According to HSE06-D3(BJ) on r²SCAN+rVV10 geometries, a bilayer of α-In2Se3-type Ga2S3 (fourfold side down) on α-In2Se3-type Ga2S3 (fourfold side up) midway between AcBbA BaAcB and AcBbA CbBaC stacking (sites lettered from the bottom, anions in capitals) (remark: not checked against measurements; sensitive to the layer spacing, which this method didn't relax) has an energy relative to AcBbA BaAcB stacking of 18.45 meV per unit cell. At the rev-vdW-DF2 level, a bilayer of α-In2Se3-type In2S3 (fourfold side down) on α-In2Se3-type In2S3 (fourfold side up) in AcBbA CbBaC stacking (stacking sequence read from the bottom up, capital letters denote anions) (remark: not checked against measurements; a layer's own planes slip at some shifts, so it may keep its form only by symmetry; sensitive to the choice of valence shells) shows an energy relative to AcBbA BaAcB stacking of -2.63 meV per unit cell and an interlayer spacing d (between the facing atomic planes) of 2.931 Å. According to rev-vdW-DF2, a bilayer of α-In2Se3 (fourfold side down) on α-In2Se3 (fourfold side up) in AcBbA AcCbA stacking (stacking sequence read from the bottom up, capital letters denote anions) (remark: not checked against measurements; sensitive to the choice of valence shells) has an energy relative to AcBbA BaAcB stacking of 88.02 meV per unit cell and an interlayer spacing d (between the facing atomic planes) of 3.823 Å.